Simulation summary

r2SCAN+SOC run on (100)-oriented AlTiZrSc surface (space group P4/nmm), film thickness 8.3 Å finished: surface energy σ = 1.6 J m⁻²
HSE06 hybrid DFT run on (010)-oriented Ga₂CuSc₂ surface (space group C2/m), film thickness 6.2 Å (remark: doubtful: it includes the strain energy of another functional's geometry) finished: surface energy σ = 1.7 J m⁻²
PET-OMat-S (machine-learned potential) run on (001)-oriented Pd₂Eu₅ surface (space group C2/c), film thickness 7.6 Å finished: surface energy σ = 0.6 J m⁻²
rVV10 run on (112̄0)-oriented ZnKP surface (space group P6₃/mmc), film thickness 10.1 Å finished: surface energy σ = 0.6 J m⁻²
r2SCAN meta-GGA run on Rh4InSn6 (space group I-42m), (001) surface, 14.5 Å film finished: surface energy σ = 1.0 J m⁻²
PET-MAD-S 1.6 (machine-learned potential) run on (010)-oriented Hf₂Se₃ surface (space group P2₁/m), film thickness 7.3 Å finished: surface energy σ = 0.9 J m⁻²
DFT (PBEsol) run on Rh5CoAl4 (space group P4/mmm), (110) surface, 8.3 Å film finished: surface energy σ = 2.2 J m⁻²
r2SCAN+rVV10 run on (100)-oriented InY₄Se₃ surface (space group I4/mmm), film thickness 14.5 Å finished: surface energy σ = 0.8 J m⁻²
PET-OMat-S (machine-learned potential) run on (101̄0)-oriented Ni₂Fe surface (space group P6̄2m), film thickness 17.6 Å finished: surface energy σ = 2.2 J m⁻²
HSE06 hybrid DFT run on YScGa (space group P4/nmm), (100) surface, 8.5 Å film (remark: doubtful: it includes the strain energy of another functional's geometry) finished: surface energy σ = 1.2 J m⁻²
r2SCAN meta-GGA run on (100)-oriented GaCuPt₄ surface (space group C2/m), film thickness 22.0 Å finished: surface energy σ = 1.8 J m⁻²
HSE06 hybrid DFT run on (010)-oriented Ga₃PAs₂ surface (space group Cmc2₁), film thickness 10.2 Å finished: surface energy σ = 0.6 J m⁻²
r2SCAN meta-GGA run on (100)-oriented TaTi₄N₄ surface (space group I4/m), film thickness 6.6 Å finished: surface energy σ = 2.5 J m⁻²
DFT (PBEsol) run on (101̄0)-oriented NaKRbSb surface (space group P3̄m1), film thickness 14.6 Å finished: surface energy σ = 0.5 J m⁻²
HISS run on (100)-oriented Hf₂Si surface (space group I4/mcm), film thickness 6.5 Å (remark: doubtful: it includes the strain energy of another functional's geometry) finished: surface energy σ = 2.9 J m⁻²
HSE06 hybrid DFT run on RbPdF6 (space group R-3m), (11-20) surface, 7.7 Å film (remark: doubtful: it includes the strain energy of another functional's geometry) finished: surface energy σ = 0.0 J m⁻²
BEEF-vdW run on (110)-oriented Ga₃Ti₂ surface (space group P4/m), film thickness 4.4 Å (remark: doubtful: it includes the strain energy of another functional's geometry) finished: surface energy σ = 1.9 J m⁻²
r2SCAN meta-GGA run on (110)-oriented GaFeZr₄ surface (space group P4/mcc), film thickness 9.1 Å finished: surface energy σ = 1.5 J m⁻²
vdW-DF3-opt1 run on Y2Pt6Si (space group C2/m), (100) surface, 9.3 Å film (remark: doubtful: it includes the strain energy of another functional's geometry) finished: surface energy σ = 1.9 J m⁻²
MACE-MPA-0 (machine-learned potential) run on (100)-oriented Zn₆Cu₂Mn surface (space group C2/m), film thickness 10.5 Å (remark: not the ground state) finished: surface energy σ = 1.0 J m⁻²
r2SCAN meta-GGA run on (010)-oriented RbHS surface (space group P2₁/m), film thickness 10.1 Å finished: surface energy σ = 0.2 J m⁻²
r2SCAN+SOC run on (112̄0)-oriented AgAuPdLa surface (space group R3m), film thickness 11.5 Å (remark: doubtful: it includes the strain energy of another functional's geometry) finished: surface energy σ = 1.1 J m⁻²
DFT (PBEsol) run on (001)-oriented Al₃V₂ surface (space group P4₁32), film thickness 6.6 Å finished: surface energy σ = 1.8 J m⁻²
DFT-LDA run on (110)-oriented Cu₃Ag surface (space group P4/mmm), film thickness 9.5 Å (remark: doubtful: it includes the strain energy of another functional's geometry) finished: surface energy σ = 1.8 J m⁻²